Calculated properties

Task: estimate the r²SCAN+rVV10 result for the reaction Hf(NMe2)4 → Hf(NMe2)3* + NMe2* (Hf(NMe2)4 = tetrakis(dimethylamido)hafnium) at a full inhibitor layer of octylphosphonic acid (bound by OctPO3H2 → PC8H18O3* + ½ H2; 5.7 per nm²), less one molecule per cell, on Ru (0001), bare (lateral cell area: 1.57 nm²) (remark: not checked against measurements; a surface atom is drawn up, over an unknown barrier; from a constrained structure, not a true saddle; the reference layer relaxed to a lower form).
Answer: TS energy relative to separated reactants 8.12 eV, activation energy from the adsorbed state 8.86 eV and inhibitor-induced shift in transition-state energy (inhibited minus uninhibited surface, each at its best site) 11.32 eV

Task: estimate the RPBE//r²SCAN+rVV10 result for the reaction C6H9* + H2O → BuCCH + OH* at a full inhibitor layer of 1-hexyne (bound by BuCCH → C6H9* + ½ H2; 5.4 per nm²) on W (110), bare (lateral cell area: 1.48 nm²) (remark: r2SCAN+rVV10 missed its lab check on layers' densities and losses).
Answer: activation energy from the adsorbed state 0.63 eV, TS energy relative to separated reactants 0.91 eV, energy of the adsorbed products relative to the separated reactants -0.57 eV, reaction energy to the fully separated products, referenced to the separated reactants 1.18 eV and energy required to desorb the gaseous product 1.75 eV

Q: What does transition-state theory on HSE06-D3(BJ)//r²SCAN+rVV10 give for the reaction O-H* + Ru(EtCp)(NC4H4) → O-Ru(EtCp)* + pyrrole (Ru(EtCp)(NC4H4) = (ethylcyclopentadienyl)(pyrrolyl)ruthenium) at a full inhibitor layer of (dimethylamino)trimethylsilane (bound by SiMe3(NMe2) + H* → SiC3H9* + C2H7N; 2.8 per nm²), less one molecule per cell, on OH-terminated amorphous SiO2 (4.1 OH nm⁻²) (1.45 nm² supercell, gas pressure 10 Pa) (remark: not checked against measurements; one patch of a glass that a learned potential made; the slab has a lower form; with estimated vibrations)?
A: The Arrhenius-form activation energy for release of the gaseous product from the surface at 250 °C is 1.01 eV and the log10 of the first-order rate constant for desorption of the gaseous product in s⁻¹ at 250 °C is 8.0.

Q: What does transition-state theory on ωB97M-V//r²SCAN+rVV10 give for (cyclopentadienyl)tris(dimethylamido)hafnium adsorbed on amorphous HfO2 slab terminated by 6.7 F per nm² (lateral cell area: 1.19 nm²) (remark: not checked against measurements; one patch of a glass that a learned potential made; the slab has a lower form)?
A: The Arrhenius activation energy for molecular desorption (250 °C) is 2.37 eV, the 150 °C rate constant for desorption as the intact molecule, as log10(k/s⁻¹) is -5.2, the 250 °C rate constant for desorption as the intact molecule, as log10(k/s⁻¹) is 0.3, the 350 °C rate constant for desorption as the intact molecule, as log10(k/s⁻¹) is 3.9 and the 450 °C rate constant for desorption as the intact molecule, as log10(k/s⁻¹) is 6.5.

Task: estimate the optB88-vdW//r²SCAN+rVV10 result for the reaction [C2H3O2]* + Ru(PhEt)(Et-chd) → [C2H3O2]Ru(PhEt)* + Et-chd (Ru(PhEt)(Et-chd) = (1-ethyl-1,4-cyclohexadiene)(ethylbenzene)ruthenium) at a full inhibitor layer of acetic acid (bound by AcOH → C2H3O2* + ½ H2; 6.7 per nm²), less one molecule per cell, on bare Cu(111) (1.48 nm² cell) (remark: not checked against measurements).
Answer: reaction energy to the fully separated products, referenced to the separated reactants 1.43 eV

Task: estimate the r²SCAN+rVV10 result for tricarbonyl(trimethylenemethane)ruthenium adsorbed on a full inhibitor layer of diethyl disulfide (bound by Et2S2 → 2 C2H5S*; 2.8 per nm²) on clean TiN(100) (lateral cell area: 1.78 nm²) (remark: its electronic state is in doubt).
Answer: closest C···H contact, C of the molecule to H of an inhibitor 2.74 angstrom, Ru height of the precursor above the pristine layer's top heavy atom 3.0 angstrom and Bader charge of the adsorbate 0.00 e